compound; space group; case; method; ΔE vs. the undeformed cell [meV/atom]; mean biaxial stress (tension positive) [GPa]
BST50 (BaSrTi2O6); No. 99; under biaxial strain of -1% in the (110) plane; GGA-PBEsol; 2.488; -3.150